First-principles data

C11H10CdN2O5 (P-1) was studied in r2SCAN+rVV10, where its B/G equals 2.43, its longitudinal wave speed cL equals 3.68 km s⁻¹, its S-wave velocity VS equals 1.90 km s⁻¹, its mean sound velocity vm equals 2.13 km s⁻¹, its Debye temperature TD equals 297 K and its glass limit of κ_lat equals 0.92 W m⁻¹ K⁻¹. Within r2SCAN, Ag3CuS2 (I41/a) is found to have a B/G of 4.27, a longitudinal wave speed cL of 2.95 km s⁻¹, a S-wave velocity VS of 1.25 km s⁻¹, a mean sound velocity vm of 1.41 km s⁻¹, a Debye temperature TD of 157 K and a glass limit of κ_lat of 0.42 W m⁻¹ K⁻¹.